Computed values

compound & symmetry & case & method & remark & result \\
\hline
Cu2Sb-type dimanganese arsenide(0 0 1) surface & - & 19.0 Å thick layer & DFT (r2SCAN) & doubtful: it includes the strain energy of another functional's geometry & surface energy σ 0.8 J/m2 \\
Si$_{2}$GeN$_{4}$ & Imma & - & HSE06@PBE & - & calculated VBM–CBM gap 3.2 eV \\
Ge$_{2}$SiN$_{4}$(0 1 0) surface & P2$_{1}$/m & 4.6 Å thick layer & MACE-MPA-0+D3(BJ) (machine-learned potential) & - & surface energy σ 2.3 J/m2 \\
tetragonal RbK₂Cl₃ & I4/mmm & S substituting for Cl (next to 2 K and 4 Rb), 1 in 15 & DFT (PBEsol) & - & energy of substitution 3.6 eV \\
SnSi$_{5}$C$_{6}$ & P3m1 & Si-site P (site 1 of 5), 1 out of 15 & DFT (PBEsol) & doubtful: it includes the strain energy of another functional's geometry & energy of substitution 1.7 eV \\
In$_{3}$ScTe$_{4}$ & - & (100) slab, about 8 Å thick, with selenium in place of the outermost tellurium & hybrid DFT (HSE06) & - & calculated VBM–CBM gap 1.2 eV \\
ordered Ta$_{0.5}$Nb$_{1.5}$O$_{5}$ & Pm & - & DFT (PBE) & doubtful & harmonic mean of the directional hole effective masses 5.130 m_0 \\
NiNaKF$_{6}$ & F$\bar{4}$3m & - & PBE+U & doubtful: the cell and its end members may not have kept one structure & mixing energy relative to K$_{2}$NiF$_{6}$ and Na$_{2}$NiF$_{6}$ in the Fm$\bar{3}$m structure 12.55 meV/atom \\